{"formula": "Cu2O(100) with 5.6 bridging OH/nm² (model of native copper oxide)", "case": "WF6 adsorbed, A = 1.43 nm² per cell", "xc": "transition-state theory on optB88-vdW//r²SCAN+rVV10", "remark": "not checked against measurements", "Arrhenius activation energy of molecular desorption at 250 °C [eV]": 0.51, "log10 of the molecular desorption rate constant in s⁻¹ at 150 °C": 10.8, "log10 of the molecular desorption rate constant in s⁻¹ at 250 °C": 12.0, "log10 of the molecular desorption rate constant in s⁻¹ at 350 °C": 12.8}
{"formula": "COH adsorbed on the Co/Si termination of CoSi(100)", "xc": "RPBE//rev-vdW-DF2", "remark": "the same calculation in rev-vdW-DF2 missed its lab check", "ΔEf (vs. CH4(g), H2O(g), H2(g)) [eV]": 2.68}
{"formula": "isolated Al adatom on Cl-passivated Si(111) with one Cl per top-layer Si atom", "xc": "HSE06//r²SCAN+rVV10", "remark": "the same calculation in r2SCAN+rVV10 missed its lab check on barriers; the program warned about an electronic state; may depend on the cell and k-mesh", "minimum activation energy for surface diffusion by hopping [eV]": 0.143}
{"formula": "gaseous BCl(PH3)", "case": "name: chloro(phosphine)boron", "xc": "binary-encounter-Bethe (BEB) theory on Hartree-Fock orbitals with an ωB97M-V threshold", "remark": "not checked against measurements; a ground state's spin is unsure", "σ_ion (total, electron impact, 10 eV) [Å²]": 0.184, "σ_ion (total, electron impact, 12 eV) [Å²]": 0.721, "σ_ion (total, electron impact, 15 eV) [Å²]": 1.88, "σ_ion (total, electron impact, 20 eV) [Å²]": 4.43, "σ_ion (total, electron impact, 30 eV) [Å²]": 7.66, "σ_ion (total, electron impact, 50 eV) [Å²]": 9.88}